Simulation summary

Q: What does r2SCAN give for Y2Ni7 in R-3m?
A: The shear modulus is 64 GPa and the Young's modulus is 169 GPa.

Task: estimate the r2SCAN result for Fe3Pd4Cu intermetallic in P4/mmm, no. 123.
Answer: shear modulus 72 GPa and Young's modulus 190 GPa

Q: What does r2SCAN give for RhSn4 intermetallic in I4_1/acd, no. 142?
A: The shear modulus is 35 GPa and the Young's modulus is 91 GPa.

Task: estimate the r2SCAN result for N2H6AsF5 in Pnn2, no. 34.
Answer: shear modulus 10 GPa and Young's modulus 25 GPa

Q: What does r2SCAN give for ZnAl4As4Se in R3m?
A: The shear modulus is 42 GPa and the Young's modulus is 105 GPa.

Task: estimate the r2SCAN result for titanium antimonide (Ti8Sb) in I4/mmm, no. 139.
Answer: shear modulus 46 GPa and Young's modulus 122 GPa

Task: estimate the r2SCAN result for AuSb in Fm-3m.
Answer: shear modulus 24 GPa and Young's modulus 65 GPa

Q: What does r2SCAN give for silver zinc gallium selenide (AgZn2GaSe4) in I-4, no. 82?
A: The shear modulus is 24 GPa and the Young's modulus is 63 GPa.

Q: What does r2SCAN give for CuBa2GeSi2 in Fmmm, no. 69?
A: The shear modulus is 42.5 GPa and the Young's modulus is 102 GPa.

Task: estimate the r2SCAN+rVV10 result for quartz-type BPO4.
Answer: shear modulus 90 GPa and Young's modulus 208 GPa

Q: What does r2SCAN give for Tl-1201 (TlSr2CuO5) in P4/mmm?
A: The shear modulus is 60 GPa and the Young's modulus is 155 GPa.

Q: What does r2SCAN+rVV10 give for tin selenide (Sn5Se7) in C2/m, no. 12?
A: The shear modulus is 18 GPa and the Young's modulus is 47 GPa.

Q: What does r2SCAN give for wurtzite MgSe?
A: The shear modulus is 17 GPa and the Young's modulus is 47 GPa.

Q: What does r2SCAN give for Cu3PS4 in Pmn21?
A: The shear modulus is 39 GPa and the Young's modulus is 102 GPa.

Task: estimate the r2SCAN result for orthorhombic SnCd2O4.
Answer: shear modulus 53 GPa and Young's modulus 142 GPa

Task: estimate the r2SCAN result for Sr2SF2 in P-3m1, no. 164.
Answer: shear modulus 35 GPa and Young's modulus 87 GPa

Task: estimate the r2SCAN result for Zn2Si2AsP3 in C2, no. 5.
Answer: shear modulus 57 GPa and Young's modulus 140.8 GPa

Task: estimate the r2SCAN result for Mn3Ir5 intermetallic in Cmmm, no. 65.
Answer: shear modulus 157 GPa and Young's modulus 389 GPa

Task: estimate the r2SCAN result for Mn24Co5 intermetallic in C2, no. 5.
Answer: shear modulus 56 GPa and Young's modulus 138 GPa

Experimentally, PbS (Fm-3m) has a shear modulus of 33 GPa (cubic, polycrystal, 293 K) and a Young's modulus of 84 GPa (cubic, polycrystal, 293 K, isotropic average from single-crystal data).
Q: What does r2SCAN+rVV10 give for rock-salt PbS?
A: The shear modulus is 33 GPa and the Young's modulus is 84 GPa.

Task: estimate the r2SCAN+rVV10 result for thallium barium telluride (Tl2BaTe2) in P-3m1, no. 164.
Answer: shear modulus 8 GPa and Young's modulus 22 GPa

Q: What does r2SCAN give for MgBF5 in C2/c, no. 15?
A: The shear modulus is 25 GPa and the Young's modulus is 60 GPa.

Task: estimate the r2SCAN result for Fe4CoAl intermetallic in P3m1, no. 156.
Answer: shear modulus 71 GPa and Young's modulus 187 GPa

Q: What does r2SCAN give for tungsten aluminum boride (WAlB) in Cmcm, no. 63?
A: The shear modulus is 160 GPa and the Young's modulus is 395 GPa.

Q: What does r2SCAN+rVV10 give for magnesium gallium aluminum telluride (MgGaAlTe4) in I-4, no. 82?
A: The shear modulus is 17 GPa and the Young's modulus is 44 GPa.

Q: What does r2SCAN give for praseodymium palladium phosphide (PrPd2P2) in I4/mmm, no. 139?
A: The shear modulus is 60 GPa and the Young's modulus is 156 GPa.

Q: What does r2SCAN give for Li4(OH)3Br in P21/m?
A: The shear modulus is 11 GPa and the Young's modulus is 27 GPa.

Q: What does r2SCAN give for AuCu3-type Pd3La?
A: The shear modulus is 47.1 GPa and the Young's modulus is 125 GPa.

Q: What does r2SCAN+rVV10 give for SnCdGeAsP in I4_1md, no. 109?
A: The shear modulus is 23 GPa and the Young's modulus is 61 GPa.

Task: estimate the r2SCAN result for Zn2GeS4 in I-4, no. 82.
Answer: shear modulus 31 GPa and Young's modulus 77 GPa

Q: What does r2SCAN give for FeNiSi in Pnma?
A: The shear modulus is 68 GPa and the Young's modulus is 181 GPa.

Q: What does r2SCAN+rVV10 give for Ge2Te3 in C2/m, no. 12?
A: The shear modulus is 6 GPa and the Young's modulus is 15 GPa.